Computed values

HSE06 hybrid DFT run on Pb3MnBr6Cl2 [C2/m] finished: highest Mn on-site moment magnitude within atom-centered spheres = 4.57 μB